Calculated properties

Crystal & Symmetry & System & Functional & Remark & Result \\
\hline
4H-silicon carbide & - & Rh in an interstitial position, 4H polytype, charge +2, spin 1/2, about Cs symmetry, nucleus: Rh with 6 C at 2.16 to 2.32 Å and 5 Si at 2.16 to 2.63 Å, part of the defect and with the most spin & PBEsol on HSE06 geometries & - & atomic spin population (Voronoi partitioning) 0.437 electrons \\
hydroxylated h-La2O3(0001) with 10.0 OH nm⁻² & - & N atom (in C6H18N3Ta; bonded to 2 C and Ta; N-C 1.44 to 1.45 Å, N-Ta 2.04 Å) of the adsorbed product of the step O-H* + O-Ta(NMe2)4* → (O)2Ta(NMe2)3* + HNMe2 (earlier: Ta(NMe2)5 binds at O-H and loses NMe2 as HNMe2), coverage 0.83 × 10¹⁴ cm⁻² & PBEsol ΔSCF on r2SCAN+rVV10 geometries & its lab check passed, but had no case like this; one of several forms of this termination; the surface is metastable, as it has a lower form; the product may have lower forms; a little less sure, as it converged slowly & EB(N 1s) (adsorbate-free surface E_vac = 0, calibrated to one experimental line) 401.36 eV \\
splitting of surface-bound Si3H8 into surface-bound SiH3SiHSiH3 and H on the Ni/Si-terminated (111) face of NiSi already carrying 1.7 CH2CHCH2 adsorbates per square nanometer & - & lateral cell area: 1.16 nm² & RPBE//rev-vdW-DF2 & getting through the layer probably has a higher barrier; the reactant is unbound in this method, so this means little & activation energy (Ea) relative to the adsorbed reactant state 0.33 eV \\
initially bare W(110), after adsorbing 7.1 S per nm² & - & 0.85 nm² cell & r2SCAN+rVV10 & - & ⟨q_Bader⟩ before modification, surface W sites taking up 2 added S -0.07 e; mean Bader charge of surface W bonded to 2 added S, after modification 0.42 e; average backbond length to W before the modification for surface W bound to 2 of the added S (intact backbonds only) 2.717 Å; post-modification average W–W back-bond distance (unbroken bonds) at surface W sites with 2 added S 2.743 Å \\
pristine (100) face of TiN & - & ordered monolayer of C6H6O (R-OH → RO* + ½ H2, R = phenyl) & rev-vdW-DF2 & this kind of calculation missed its lab check; at one density or more, a ring has leant over, and binds through its carbons & grafting density giving the lowest per-molecule energy (of 3.2, 3.74 and 4.48) 3.20 molecules/nm² \\
β-silicon nitride & - & Mg-for-Si substitution paired with a C-for-Si substitution, most favourable atomic arrangement for each defect charge & DD-r2SCAN & not checked against measurements & (−/2−) charge transition level above the VBM 2.81 eV; d(ET − EV)/dp, -1/-2 level 2 meV/GPa; linear pressure coefficient of E_CBM − ε(-1/-2) 12 meV/GPa \\
wurtzite AlN & P63mc & Ni on Al's site, charge -2, spin 1/2, about Cs symmetry, nucleus: Al with 4 N at 1.83 to 1.91 Å, 3.1 Å from the atom with the most spin, mean of 2 alike & HSE & the isotropic part lacks core polarization & a_iso(²⁷Al) 3.65 MHz; ²⁷Al dipolar hyperfine coupling b (A∥ = a_iso + 2b) 0.55 MHz \\
non-crystalline In2O3 & - & O atom (bonded to 4 In; to 3 In without the defect; 3.02 Å from the defect) at interstitial H (charge -1; as a hydroxyl; nearest metals In at 2.6 Å, In at 2.7 Å, In at 2.8 Å, In at 2.8 Å and In at 2.9 Å) & r²SCAN & not checked against measurements; a learned potential made the glass; metals trap two of the electrons, and in HSE06 such forms are almost never as stable as charge +1; includes a lasting rearrangement of the glass; without the cell's charged background, about 0.2 eV higher per unit of positive charge; with the core hole its sign may differ & initial-state ΔBE(O 1s) vs. the O mean in the defect-free film 0.13 eV; initial-state oxygen 1s core-electron binding energy minus that of the same atom without the defect -0.29 eV \\
amorphous Hf2Si2O5N2 with one added Co atom & - & lowest-energy site per supercell, averaged over supercells & r²SCAN & not checked against measurements; a learned potential made the glass; charge or spin leaves the guest in some cells & (3+/2+) charge transition level above the VBM 0.05 eV \\
uncoated wurtzite-phase ZnO (10-10) & - & ordered monolayer of the thiol C6H6S (R-SH → RS* + H*, R = phenyl, H* on a surface anion), 2.98 molecules/nm², 1 per cell & optB88-vdW on rev-vdW-DF2 geometries & not checked against measurements & SAM formation energy per molecule vs the unfunctionalized surface and gas-phase precursor (negative if exothermic) -2.47 eV \\
hydroxyl-covered β-Ga2O3(010) slab with 5.8 terminal and 5.8 bridging OH per nm² of surface & - & surface Ga atom (bonded to 5 O, and to O of the adsorbate; 1.8 Å below the adsorbate-free surface's top heavy atom) beside intact adsorbed MeOH, coverage 0.73 × 10¹⁴ cm⁻² & HSE06 ΔSCF on r2SCAN+rVV10 geometries & its lab check passed, but had no case like this & Ga 2p3/2 CLS relative to the substrate component 0.09 eV \\
RuTi & Pm-3m, #221 & Rh-for-Ru substitution & RPBE on r2SCAN geometries & not checked against measurements & heat of solution of rhodium (references: bulk Rh and bulk Ru) -0.06 eV \\
monoclinic HfO2 & P21/c & In on Hf's site next to a vacancy of O, in its lowest form at each charge & HSE & the supercell may bias an open shell's anisotropy; not checked against measurements & E_f(strained) − E_f(unstrained) for q = +2 at EF = E_VBM, hydrostatic ΔV/V0 = -1.5% 43 meV; E_f(strained) − E_f(unstrained) for q = +2 at EF = E_VBM, hydrostatic ΔV/V0 = +1.5% -66 meV; change in defect formation energy at -2% biaxial strain in the (001) plane for charge state +2, with the Fermi level at the VBM -73 meV; change in defect formation energy at +2% biaxial strain in the (001) plane for charge state +2, with the Fermi level at the VBM -122 meV; change in defect formation energy at -1% strain under uniaxial stress along [100], charge state +2, Fermi level at the VBM -5 meV; change in defect formation energy at +1% strain under uniaxial stress along [100], charge state +2, Fermi level at the VBM -4 meV \\
reactant complex of the gas-phase abstraction W((CH3)3CN)2(N(CH3)2)2 + OH → W(CH3C(CH2)(CH3)N)((CH3)3CN)(N(CH3)2)2 + H2O & - & multiplicity = 2 & ωB97M-V//ωB97X-D3(BJ) & not checked against measurements & H − H(separated reactants) at 298 K -164.7 kJ/mol \\
Al(CH3)2Cl* ⟶ Al(CH3)Cl* + CH3* on Al/Sc-terminated Al3Sc(111) with a Cp areal density of 3.0 per nm² & - & lateral cell area: 2.03 nm² & r2SCAN+rVV10//rev-vdW-DF2 & the same calculation in rev-vdW-DF2 missed its lab check on clean surfaces' barriers; the surface itself rearranges; may include a further rebuilding of the surface; the clean surface's cell may differ in width & TS energy shift, covered minus clean surface, gas-referenced 1.01 eV \\
amorphous Al2O3/amorphous SiO2 heterostructure & - & O atom (bonded to 3 Al at 1.77 to 1.88 Å; 2.3 Å from the defect's centre; 3.7 Å into the amorphous Al2O3 from the interface) at interstitial H (charge -1; 2.2 Å into the amorphous Al2O3 from the interface) in a stack & PBEsol ΔSCF on HSE06 geometries & atoms' shifts narrowly missed their lab check; one small model of the interface; includes a wider rearrangement of the stack & O 1s core-level shift in the initial-state approximation, with respect to the same atom in the absence of the defect 0.35 eV; core-hole screening contribution to the O 1s shift with respect to the same atom in the absence of the defect 0.10 eV \\
surface reaction Al(CH3)2Cl* → Al(CH3)2* + Cl* over Al-terminated RuAl(100) with a preadsorbed ethylcyclopentadienyl density of 2.5 per nm² & - & lateral cell area: 1.61 nm² & RPBE//rev-vdW-DF2 & the saddle has no imaginary mode on a rigid slab; the layer rearranges into a higher form than its reference, and a lower one may exist; the search may have missed a lower arrangement of the layer; any barrier to entering the layer is left out; the top lies below the separated reactants or products & transition-state level on the energy profile, with the gas-phase reactant as zero 0.92 eV \\
amorphous ternary oxide containing gallium and zinc in a mole ratio of 5 to 1 & - & Ga atom (bonded to 4 O; 2.80 Å from the defect) at interstitial H (charge -1; as a hydroxyl; nearest metals Zn at 2.5 Å, Ga at 2.5 Å, Zn at 2.6 Å, Ga at 2.8 Å and Ga at 3.0 Å) & r²SCAN & not checked against measurements; a learned potential made the glass; metals trap two of the electrons; without the cell's charged background, about 0.2 eV higher per unit of positive charge; with the core hole its sign may differ & initial-state ΔBE(Ga 1s) vs. the Ga mean in the defect-free film -0.12 eV; initial-state gallium 1s core-electron binding energy minus that of the same atom without the defect -0.09 eV \\
V_GaH_3 near the interface of amorphous Al2O3 on amorphous InGaZnO4 & - & d_int = 2.2 Å (in a-InGaZnO4, from interface #1) & HSE & one site in one model; includes a wider rearrangement of the stack; not checked against measurements & energy required to remove 3 H as free atoms, with the charge staying at +3 13.23 eV; energy required to remove 3 H as free atoms, with the charge staying at +2 13.48 eV; energy required to remove 3 H as free atoms, with the charge staying at +1 12.22 eV; E_bind(3 H) referenced to free atoms, positive for binding, at EF = midgap of a-InGaZnO4 13.10 eV \\
unmodified rhodium (111) & - & ordered monolayer of the alkyne C10H18 (R-C≡CH → RCC* + ½ H2, R = octyl), 5.36 molecules/nm², 1 per cell & BEEF-vdW on rev-vdW-DF2 geometries & not checked against measurements & SAM formation energy per molecule vs the unfunctionalized surface and gas-phase precursor (negative if exothermic) -1.97 eV; substrate work function before coating 5.36 eV \\
diamond-cubic Ge & Fd-3m & Bi on Ge's site next to P on Ge's site, net spin 0 μB at charge +2 and 1 μB at charge +1 & HISS & one charge is never the lowest (negative U); the pair isn't bound at some charges; such values missed their lab check & lattice relaxation energy in charge state +2, starting from the relaxed structure of charge state +1 0.27 eV; Huang-Rhys parameter for charge state +2, from the relaxed geometry of charge state +1 15; energy of the effective phonon mode at charge +2, 1D configuration coordinate for the +2/+1 transition 17 meV; energy of the effective phonon mode at charge +1, 1D configuration coordinate for the +2/+1 transition 13 meV; emission linewidth at 0 K for hole capture by the +1 charge state 0.17 eV \\
H_i in a-InGaSnZnO (In:Ga:Sn:Zn = 2:1:1:2) & - & mean over sites, EF = E_CBM, vs. ½H2 & DD-PBE0 & a learned potential made the glass; not checked against measurements & defect formation energy, q = +1 -0.56 eV; energy of formation at charge -1, taking only the hydride form for charge -1 0.93 eV \\
monolayer hexagonal BN (h-BN), freestanding & - & one impact of a neutral 25 eV F atom, incident along the normal, on a line that passes 0.71 Å from B at the top and 0.73 Å from N at the top, slab at 0 K, at the moment of the greatest force on the projectile & r²SCAN & not checked against measurements; one trajectory, not a mean & potential energy with respect to the substrate at rest and the projectile at infinite separation 11.99 eV \\
Si2CN4 (silicon carbodiimide nitride) & Aea2, #41 & Sb-for-C substitution & r²SCAN & - & nearest-neighbour Sb–N distance, charge state -2 1.97 Å; magnitude of the Sb displacement from its lattice site for defect charge -2 1.25 Å; nearest-neighbour Sb–N distance, charge state -3 1.94 Å; magnitude of the Sb displacement from its lattice site for defect charge -3 0.99 Å \\